Calculated properties

SrAl12O19 (P63/mmc) by DD-r2SCANH with spin-orbit coupling => excess of the least direct gap over the band gap by DD-r2SCANH 0.00 eV
O$_2$Si (P6/mmm) by DD-r2SCANH => excess of the least direct gap over the band gap by DD-r2SCANH 0.00 eV
CsTaS3 (P21) by DD-r2SCANH with spin-orbit coupling => excess of the least direct gap over the band gap by DD-r2SCANH 0.00 eV
InSnAsO6 (P-31c) by DD-r2SCANH with spin-orbit coupling => excess of the least direct gap over the band gap by DD-r2SCANH 0.13 eV
Cd$_2$MgSe$_4$Zn (I$\bar{4}$) by DD-r2SCANH with spin-orbit coupling => excess of the least direct gap over the band gap by DD-r2SCANH 0.00 eV
Ge$_2$O$_6$Ti (P4$_2$/mnm) by DD-r2SCANH with spin-orbit coupling => excess of the least direct gap over the band gap by DD-r2SCANH 0.00 eV
AgAuBeO$_4$ (Cmme) by DD-r2SCANH with spin-orbit coupling => excess of the least direct gap over the band gap by DD-r2SCANH 0.03 eV
Cs2GaTaSe4S (P21) by DD-r2SCANH with spin-orbit coupling => excess of the least direct gap over the band gap by DD-r2SCANH 0.00 eV
LuNaO$_2$ (R$\bar{3}$m) by DD-r2SCANH with spin-orbit coupling => excess of the least direct gap over the band gap by DD-r2SCANH 0.00 eV
BaGaO$_6$PbTa (F$\bar{4}$3m) by DD-r2SCANH with spin-orbit coupling => excess of the least direct gap over the band gap by DD-r2SCANH 0.22 eV
BrNO$_2$Rb$_2$ (Pbca) by DD-r2SCANH with spin-orbit coupling => excess of the least direct gap over the band gap by DD-r2SCANH 0.00 eV
Al$_6$AsP$_5$ (P31m) by DD-r2SCANH with spin-orbit coupling => excess of the least direct gap over the band gap by DD-r2SCANH 0.24 eV
GaH$_3$K (P2$_1$/c) by DD-r2SCANH with spin-orbit coupling => excess of the least direct gap over the band gap by DD-r2SCANH 0.25 eV
BO$_4$V (I4$_1$/amd) by DD-r2SCANH => excess of the least direct gap over the band gap by DD-r2SCANH 0.03 eV
InSe$_6$Y$_3$ (Cmc2$_1$) by DD-r2SCANH with spin-orbit coupling => excess of the least direct gap over the band gap by DD-r2SCANH 0.22 eV
Al$_2$N$_4$SiZn (Pmc2$_1$) by DD-r2SCANH with spin-orbit coupling => excess of the least direct gap over the band gap by DD-r2SCANH 0.20 eV